Calculated properties

Within DFT-HSE06, GaAlB₂As₄ in Amm2 is found to have a calculated energy band gap of 1.36 eV.

Within r²SCAN+D3(BJ), zinc-blende GaN in F-43m (+2.25% uniaxial strain along [111], other dimensions held) is found to have a calculated energy band gap of 2.07 eV. When unstrained GaN (zincblende, F-43m) is measured, the band gap is 3.3 eV (0 K, direct).